* PtSi (platinum silicide) [Pnma], isolated [100] wire in vacuum, 1.17 nm in diameter,, 40 atoms/cell, cell formula Pt20Si20: r²SCAN (remark: partly reconstructed from the ideal cut) average change in bond distances from the unrelaxed bulk cut to the optimized geometry -0.6 %, maximum transverse internuclear separation d_max in the wire 11.0 Å